Simulation summary

Within rev-vdW-DF2, NH2 adsorbed on the Ni/Si-terminated NiSi(111) surface is found to have a Bader charge on the adsorbate (net) of -0.72 e, a work-function difference between the surface with and without the adsorbate, one adsorbate per 1.16 nm² of -0.39 eV and a top harmonic vibrational frequency of the adsorbed species of 3549 cm^-1. cation-codoped polar orthorhombic Hf0.5Zr0.5O2 containing Al (3.12% of cation sites) and Ta (3.12% of cation sites) (no applied stress, one quasirandom Hf15Zr15AlTaO64 supercell, lowest-energy route found for polarity inversion of 32 f.u., path unconstrained) was studied in r2SCAN+rVV10 (remark: not checked against measurements), where its activation barrier for ferroelectric switching equals 40.6 meV per formula unit. the gas-phase dissociative ionization e⁻ + HNEt2 → CH3CHNHCH2CH3 + H⁺ + 2 e⁻ (parent molecule: diethylamine) was studied in CCSD(T)//ωB97X-D3(BJ), where its thermochemical threshold Eth(0 K) equals 17.50 eV. Within rev-vdW-DF2//r2SCAN+rVV10, the removal of one surface atom as SiCl(g) on Si(100)-(2×1):H (one H on each dimer atom) with 0.8 H per nm² replaced by Cl (1.18 nm² slab cell) (remark: not checked against measurements; an upper bound) is found to have an energy cost of removal at the easiest site found, with any ligands abstracted from the surface of 5.87 eV.